Formula  Symmetry  Case  Theory  Remark  Result
BaO8RuV2  P-3m1  -  PBEsol+DMFT  -  largest long-lived d-shell local moment in the paramagnetic state 1.610 μB; largest instantaneous d-shell moment m_inst 2.015 μB
MnRh4Ti5  P4/mmm  -  PET-OMat-S (machine-learned potential)  without LO-TO splitting  ω_max(Γ) 327 cm⁻¹
BPt2(010) surface  Fddd  10.7 Å slab  rVV10  doubtful: it includes the strain energy of another functional's geometry  surface formation energy 1.58 J/m2
InPRb  C2/m  -  PBEsol  -  isotropic aggregate V_S 2.068 km s⁻¹; Debye temperature derived from elastic moduli 224.1 K